Simulation summary

GeHSn, 2D form, Cl-terminated in place of the outermost H; GGA-PBEsol; E_vac − EF 6.28 eV
AsIn, slab cut parallel to the (110) plane, approx. thickness 13 Å, N instead of the outermost As; PBE+D2; E_vac − EF 4.55 eV
CaHfSi2 [Amm2, #38], (010) surface, thickness t = 6.0 Å; GGA-PBEsol; E_vac − EF 3.25 eV
GePt2Si, slab cut parallel to the (001) plane, approximately 7 Å thick, indexed in the ordered unit cell, with Pb on the outermost Ge sites; optB88-vdW; E_vac − EF 4.54 eV